Calculated properties

crystal; space group; system; method; result
tetragonal Cs3CdH5; I4/mcm, #140; Cu_{Cd}, 1 in 4; DFT-r2SCAN; "lattice constant a 8.329 Å; lattice constant c 12.64 Å; mean distance from the doped site to its 4 nearest neighbours 1.617 Å; change in volume per atom -1.590 %"
tetragonal ScTiCu4In2; P4/mmm, #123; -; DFT-PBEsol; "lattice constant a 4.564 Å; lattice constant c 6.061 Å; density 7.582 g/cm³; mean distance to the nearest neighbour 2.704 Å; mean distance from In to its 14 nearest neighbours 2.965 Å"
monoclinic ZnC2O4; P2_1/c, #14; Hg_{Zn}, 1 in 6; r2SCAN+D3(BJ); "lattice constant a 5.444 Å; lattice constant b 5.083 Å; lattice constant c 6.213 Å; mean distance from the doped site to its 6 nearest neighbours 2.346 Å; change in volume per atom 3.966 %"
rhombohedral InGaZnO4; R3m, #160; Hf_{Zn}, 1 in 4; DFT-r2SCAN; "lattice constant a 3.349 Å; lattice constant c 26.43 Å; mean distance from the doped site to its 4 nearest neighbours 1.985 Å; change in volume per atom 4.976 %"
tetragonal CaPd4P2; P4_2/mnm, #136; Sc_{Ca}, 1 in 4; DFT-r2SCAN; "lattice constant a 7.725 Å; lattice constant c 3.728 Å; mean distance from the doped site to its 20 nearest neighbours 3.250 Å; change in volume per atom -1.003 %"
Cu2CdTiSe2Te2; Fmm2; -; DFT-r2SCAN; "lattice constant a 8.454 Å; lattice constant b 8.418 Å; lattice constant c 11.70 Å; density 5.590 g/cm³; mean distance to the nearest neighbour 2.501 Å; mean distance from Ti to its 4 nearest neighbours 2.528 Å"
trigonal Zr5Si3N; P-31m, #162; -; DFT-r2SCAN; "lattice constant a 7.927 Å; lattice constant c 5.605 Å"
triclinic Na2BSO4F3; P-1, #2; N_{O} (site 2 of 4), 12.5% N; DFT-HSE06; "lattice constant a 6.717 Å; lattice constant b 6.667 Å; lattice constant c 6.733 Å; mean distance from the doped site to its nearest neighbour 1.537 Å; change in volume per atom 1.150 %"
trigonal TiPtSe3Te; P3m1, #156; In_{Pt}, 1 in 4; r2SCAN+D3(BJ); "lattice constant a 3.715 Å; lattice constant c 11.89 Å; mean distance from the doped site to its 6 nearest neighbours 2.780 Å; change in volume per atom 3.178 %"
K3Ta2BiO9; P-3m1; W substituting for Ta, 1 in 4; DFT-r2SCAN; "lattice constant a 5.748 Å; lattice constant c 7.084 Å; mean distance from the doped site to its 6 nearest neighbours 1.936 Å; change in volume per atom 1.751 %"
tetragonal Mg2PdZn5; I4/mmm, #139; -; DFT-r2SCAN; "lattice constant a 5.494 Å; lattice constant c 8.067 Å"
cubic Mg4AlNbO8; F-43m, #216; -; DFT-r2SCAN; lattice constant a 8.361 Å